Simulation summary

DFT-PBEsol run on TaNbC2 [R-3m], W substituting for Nb, 1 in 7 finished: energy of substitution = 1.6 eV